According to r²SCAN, YbMn2Si2 (space group No. 139) has a principal component of the electric field gradient at the manganese site of 0.98 ×10²¹ V/m², an EFG asymmetry parameter η at the Mn site of 0.00, a Mn quadrupolar coupling constant CQ (absolute value) of 7.85 MHz, a highest nuclear quadrupole resonance frequency of manganese of 2.35 MHz, a principal component of the electric field gradient at the silicon site of 2.13 ×10²¹ V/m² and an EFG asymmetry parameter η at the Si site of 0.00.
According to r²SCAN, Zr4Co7Si6 (space group No. 229) has a magnetic moment per atom of 0.1 μB/atom.
According to r2SCAN+rVV10, In4Te3Se (space group No. 13) (remark: metallic, and in good metals electrons carry most of the heat) has a B/G of 3.20, a longitudinal elastic wave velocity (vl) of 3.31 km/s, a transverse elastic wave velocity vt of 1.55 km/s, a mean sound velocity vm of 1.75 km/s, a θ_Debye of 171 K and a theoretical minimum κL of 0.38 W/(m·K).
At the r²SCAN level, La2Au4Ga3Sn (space group No. 115) shows a L* of 80, an a* (CIELAB colour) of -1, a CIELAB yellow-blue coordinate b* of 8 and a CIELAB chroma C* of 8.
At the r²SCAN level, lanthanum copper oxyselenide (space group No. 129) shows a principal component of the electric field gradient at the lanthanum site of 7.69 ×10²¹ V/m², an EFG asymmetry parameter η at the La site of 0.00, a La quadrupolar coupling constant CQ (absolute value) of 38.3 MHz, a highest nuclear quadrupole resonance frequency of lanthanum of 8.20 MHz, a principal component of the electric field gradient at the copper site of 0.166 ×10²¹ V/m² and an EFG asymmetry parameter η at the Cu site of 0.00.
According to r²SCAN, Ti2MoPd (space group No. 225) has an imaginary part of the interband dielectric function at 0.5 eV of 78, an imaginary part of the interband dielectric function at 0.75 eV of 68, an imaginary part of the interband dielectric function at 1 eV of 65, an imaginary part of the interband dielectric function at 1.25 eV of 47, an imaginary part of the interband dielectric function at 1.5 eV of 40 and an imaginary part of the interband dielectric function at 2 eV of 25.
According to r²SCAN, V6GaAl (space group Amm2) (remark: metallic, and in good metals electrons carry most of the heat) has a B/G of 1.87, a longitudinal elastic wave velocity (vl) of 6.58 km/s, a transverse elastic wave velocity vt of 3.68 km/s, a mean sound velocity vm of 4.09 km/s, a θ_Debye of 509 K and a theoretical minimum κL of 1.4 W/(m·K).
At the r²SCAN level, Mg2RuGa3 (space group No. 63) shows a per-atom electron population of the occupied Ru(4d) states of 7.7, a centroid of the occupied Ru 4d PDOS (EF = 0) of -2.50 eV, a per-atom electron population of the occupied Ga(4s) states of 1.1, a centroid of the occupied Ga 4s PDOS (EF = 0) of -7.19 eV, a per-atom electron population of the occupied Ga(4p) states of 2.6 and a centroid of the occupied Ga 4p PDOS (EF = 0) of -4.00 eV.
At the r²SCAN level, Sr2ZnSn3 (space group No. 8) shows an imaginary part of the interband dielectric function at 3 eV of 15 and an imaginary part of the interband dielectric function at 5 eV of 5.9.
At the r²SCAN level, BaMg2Au2Sn2 (space group No. 166) shows a real part of the dielectric constant at a wavelength of 633 nm of 7.9 and an imaginary dielectric function ε2(633 nm) of 14.
According to r²SCAN, Fe2Pd8In (space group No. 12) has an E_form of -0.3 eV per atom.
According to r²SCAN, LaCuPb (space group No. 194) has a Fermi-level DOS projected onto La 5d orbitals (per eV per La atom) of 0.29, a Fermi-level DOS projected onto La 4f orbitals (per eV per La atom) of 0.026, a Fermi-level DOS projected onto Cu 3d orbitals (per eV per Cu atom) of 0.040, a Fermi-level DOS projected onto Pb 6s orbitals (per eV per Pb atom) of 0.004 and a Fermi-level DOS projected onto Pb 6p orbitals (per eV per Pb atom) of 0.083.
According to r²SCAN, YbCdTiSbO7 (space group No. 74) has an E_form of -2.5 eV per atom.
At the r²SCAN level, Li3Nb6O11 (space group No. 164) shows a magnetisation μ0M of 0.15 T and a spin polarization P at the Fermi energy of -95 %.
According to r²SCAN, kesterite Ag2ZnGeS4 (space group No. 82) has a hole effective mass in the ab plane of 1.2 mₑ and a hole mass parallel to the c-axis of 0.90 mₑ.
At the GW (G₀W₀@r2SCAN) level, cesium tetrafluoroarsenate(III) (space group No. 4) shows a theoretical band gap Eg of 8.7 eV.